Calculated properties

Calculations on columnar-ordered Sc-substituted wurtzite AlN (Sc on 33.3% of cation sites, filled columns parallel to the c axis) (variable-cell relaxation to zero stress, Al32Sc16N48 supercell, single-domain state) with r²SCAN+rVV10 yield an elastic constant C11 of 315 GPa, an elastic constant C12 of 151 GPa, an elastic constant C13 of 132 GPa, an elastic constant C33 of 227 GPa and an elastic constant C44 of 103 GPa.

With PBEsol on HSE06 geometries, we obtain for a mercury atom occupying a gallium lattice site (HgGa) in monoclinic ZnGaInO4 (space group No. 10) (Ga and Zn ordered in rows, charge 0, spin 1/2, about Cs symmetry, nucleus: Ga with 5 O at 1.90 to 2.02 Å, 1.93 Å from the atom with the most spin) an e²qQ/h for ⁶⁹Ga of 16.1 MHz and an atomic spin population (Voronoi partitioning) of -0.002 electrons.

With r²SCAN+rVV10, we obtain for free-standing BiOCl monolayer with C at the Cl site (remark: one charge is never the lowest in HSE06 (negative U); such values missed their lab check) a charge-state transition level (2-/1-) referenced to the VBM of 2.17 eV, a charge-state transition level (2-/1-) under the CBM of 1.03 eV and a (-1/-2) charge transition level relative to the vacuum level of -5.54 eV.

With HSE06 ΔSCF on r²SCAN+rVV10 geometries, we obtain for a Hf atom (in Br3Hf; bonded to 3 Br, and to 3 O of the surface) of the adsorbed product of the step O-H* + HfBr4 → O-HfBr3* + HBr on hydroxylated (0001) surface of α-Al2O3 with a bridging OH density of 15.3 nm⁻² (surface coverage 0.73 nm⁻²) (remark: not checked against measurements; the product may have lower forms; less sure for a transition metal in a compound) a shift in Hf 4f7/2 core ionisation energy relative to hafnium attached to 4 Br in HfBr4 gas of -2.85 eV.